{"formula": "Mo3SeS2Te3", "case": "2D sheet", "xc": "Stillinger-Weber (force field)", "remark": "doubtful: the cell and its end members may not have kept one structure", "mixing energy relative to isostructural MoSeTe and MoSTe sheets [meV per atom]": -0.176}